Calculations on Ga5N3P2 [R-3m] with r²SCAN+SOC yield an average DOS within approximately ±0.2 eV of the Fermi level of 0.208 states/eV per atom.

Calculations on Ir2La2Zn [Immm] (with the lattice vectors of La2Ni2Zn) with r²SCAN+rVV10 yield an average DOS within approximately ±0.2 eV of the Fermi level of 0.672 states/eV per atom.

With DFT (PBEsol), we obtain for As2Sc3 [R-3m] an average DOS within approximately ±0.2 eV of the Fermi level of 0.831 states/eV per atom, a G_VRH of 27.67 GPa, a VRH Young's modulus of 72.89 GPa, an elastic stiffness coefficient c11 of 122.5 GPa, an elastic stiffness coefficient c12 of 35.30 GPa and an elastic stiffness coefficient c13 of 41.70 GPa.

With DFT (r2SCAN), we obtain for Si2TaTi [Amm2] (with the lattice vectors of ZrTiSi2) an average DOS within approximately ±0.2 eV of the Fermi level of 0.634 states/eV per atom, an average Fermi velocity of 3.782 10⁵ m/s, a direction-averaged ωp of 4.324 eV and a bulk resistivity × MFP, directional mean of 12.25 10⁻¹⁶ Ω m².

With DFT (PBEsol), we obtain for BaGaPt [P4/nmm] an average DOS within approximately ±0.2 eV of the Fermi level of 0.741 states/eV per atom, a direction-averaged ωp of 3.710 eV, a basal-plane Drude plasma energy ħω_p of 4.073 eV, a Drude plasma energy ħω_p along the c axis of 2.847 eV, a bulk resistivity × MFP, directional mean of 16.97 10⁻¹⁶ Ω m² and a product of resistivity and electron mean free path in the ab plane of 15.10 10⁻¹⁶ Ω m².

Calculations on AgLi2Sn [F-43m] with DFT-LDA yield an average DOS within approximately ±0.2 eV of the Fermi level of 0.251 states/eV per atom and an average Fermi velocity of 10.46 10⁵ m/s.

Calculations on AuPdSi2Sr [I-4m2] (+2.4% strain along the [110] axis, no transverse cell relaxation) with rev-vdW-DF2 yield an average DOS within approximately ±0.2 eV of the Fermi level of 0.449 states/eV per atom, a total energy per atom referenced to zero strain of 4.082 meV per atom and a uniaxial tensile stress (negative in compression) of 2.827 GPa.

Calculations on TaTiCN [R3m] with rev-vdW-DF2 yield an average DOS within approximately ±0.2 eV of the Fermi level of 0.342 states/eV per atom, an average Fermi velocity of 6.468 10⁵ m/s, a direction-averaged ωp of 6.612 eV, a basal-plane Drude plasma energy ħω_p of 7.259 eV, a Drude plasma energy ħω_p along the c axis of 5.077 eV and a bulk resistivity × MFP, directional mean of 8.413 10⁻¹⁶ Ω m².

With hybrid DFT (HSE06), we obtain for Cu5Rh [P4/mmm] an average DOS within approximately ±0.2 eV of the Fermi level of 0.386 states/eV per atom.

Calculations on A7 antimony with DFT-LDA yield an average DOS within approximately ±0.2 eV of the Fermi level of 0.066 states/eV per atom.

Calculations on Fe2GaMoN [P4/mmm] with mBEEF yield an average DOS within approximately ±0.2 eV of the Fermi level of 0.454 states/eV per atom, a spin polarisation in the vicinity of the Fermi level of -75.71 % and a maximum local spin moment of 2.218 μ_B.

With PBEsol+SOC, we obtain for NbW2 [Fd-3m] an average DOS within approximately ±0.2 eV of the Fermi level of 1.028 states/eV per atom.